formula, space group, case, functional, remark, top optical phonon [cm-1]
rhombohedral Ti2AlCuO6, No. 146, -2% strain applied along the [1-100] axis, MACE-MPA-0+D3(BJ) (machine-learned potential), without LO-TO splitting, 704